crystal, symmetry, functional, result
Ni4RuCo3Si4, Pm, DFT (PBEsol), volume 10.8 Å³ per atom
SnNbS2Se2, P-3m1, DFT (r2SCAN), density of states within about 0.4 eV of the Fermi energy 0.303 states/eV per atom